## Hf3Ge2 [P4/mbm, #127], Na_Ge defect, 1 out of 12
r²SCAN results
lattice parameter along the a axis: 7.193 angstrom
c: 3.669 angstrom
avg. dopant–NN distance (9 neighbors): 2.882 angstrom
per-atom volume change ΔV/V_0: 1.250 %

## LaSc2In3 [P4/mmm, #123], Mn_Sc defect, 1 out of 8
GGA-PBEsol results
DOS within ~0.4 eV of E_F: 0.791 states/eV per atom
near-E_F spin polarization: -2.46 %
net spin magnetic moment per cell: 4.22 μ_B
maximum local spin moment: 3.706 μ_B

## BaCoSi2 [Pmmn], Sr substituting for Ba, 1 in 8
optB88-vdW results
DOS within ~0.4 eV of E_F: 0.541 states/eV per atom

## ScAuIn [P63/mmc, #194], (10-10) facet, film thickness 8.3 Å
r²SCAN results
average nearest-neighbor distance ⟨d_NN⟩: 2.747 angstrom
film thickness measured between the outermost atomic centers: 6.605 angstrom
min. internuclear distance: 2.613 angstrom

## RbReO4 [I41/a]
SevenNet-0 (machine-learned potential) results
mean atomic volume: 20.1 A^3/atom

## La6PtSe5 [C2/m, #12], (010) facet, film thickness 19.1 Å
r²SCAN results
average nearest-neighbor distance ⟨d_NN⟩: 2.982 angstrom
film thickness measured between the outermost atomic centers: 17.44 angstrom
min. internuclear distance: 2.847 angstrom

## ferroelectric LiTaO3 [R3c, #161]
SevenNet-l3i5+D3(BJ) (machine-learned potential) results
G_H: 72.63 GPa
Young's modulus (Voigt–Reuss–Hill average): 183.2 GPa
elastic stiffness constant C11: 217.3 GPa
elastic stiffness constant C12: 66.53 GPa
elastic stiffness constant C13: 86.02 GPa
elastic stiffness constant C33: 246.3 GPa
expt.: shear modulus 92.02 GPa (trigonal, 298 K, Hill average of measured adiabatic single-crystal elastic constants), Young's modulus 200 GPa (approximate value), C11 228 GPa (single crystal, 298 K, constant field), C12 47 GPa (single crystal, 298 K), C13 81.2 GPa (single crystal, constant electric field), C33 271 GPa (single crystal, 298 K, constant electric field)

## Ca3Mg2Ag [P4/mmm, #123], In_Mg defect, 1 out of 8
GGA-PBEsol results
DOS within ~0.4 eV of E_F: 0.739 states/eV per atom

## WIr3Co2, (110) film, about 8 Å thick (on the ordered crystal's own axes), with Cu for the outermost Co
r²SCAN results
magnetic moment per atom: 0.47 μ_B/atom

## Ta3Ir5 [Cmmm, #65]
r²SCAN results
lattice parameter along the a axis: 7.727 angstrom
unit-cell parameter b: 8.063 angstrom
c: 3.965 angstrom

## D022 TaAl3 [I4/mmm, #139]
DFT-LDA results
DOS within ~0.4 eV of E_F: 0.192 states/eV per atom

## CaPtH4 [Immm, #71], (100) facet, film thickness 7.7 Å
GGA-PBEsol results
EA: 3.74 eV

## Pt7Ag5 [P2/m], (100) surface, 11.9 Å film
GGA-PBEsol results
DOS within ~0.2 eV of E_F: 0.890 states/eV per atom

## CaScSe2 [P4/nmm]
GGA-PBEsol results
lowest optical phonon frequency at Γ (imaginary shown as negative): 59.38 1/cm

## OsGa2 [Fddd, #70], (001) facet, film thickness 4.3 Å
PET-MAD-S 1.6 (machine-learned potential) results
E_surf: 2.03 J/m2

## Nb3WSi2C6 [P3m1, #156], V_C^× defect (site 1 of 6), 36 atoms per supercell, pure elements as reference
SOGGA11 results
remark: doubtful: it includes the strain energy of another functional's geometry
formation energy E_f: 1.88 eV